Calculations on the initial uptake of bis(cyclopentadienyl)ruthenium after the inhibitor butanethiol (100 Pa; a layer with a one-molecule gap in each cell wherever it stays) on TiN(100) (bare) versus OH-terminated a-SiO2 at 4.1 per nm² (p_precursor = 10 Pa) with transition-state theory on rev-vdW-DF2//r2SCAN+rVV10 (no better than guessing on published processes) (remark: this method missed its lab check on sticking probabilities; first steps on ideal surfaces, not a film's selectivity; one patch of a glass that a learned potential made; the limits are for a further step that takes 1 s or no time; the slab has a lower form; this approach missed its lab check on selectivity; uptake on TiN(100) may be too low) yield a lower limit of log10 of the uptake rate on TiN(100) over that on SiO2 (150 °C) of -29.6, a lower limit of log10 of the uptake rate on TiN(100) over that on SiO2 (250 °C) of -25.1, a lower limit of log10 of the uptake rate on TiN(100) over that on SiO2 (350 °C) of -21.7, a upper limit of log10 of the uptake rate on TiN(100) over that on SiO2 (150 °C) of -26.0, a upper limit of log10 of the uptake rate on TiN(100) over that on SiO2 (250 °C) of -21.8 and a upper limit of log10 of the uptake rate on TiN(100) over that on SiO2 (350 °C) of -18.9.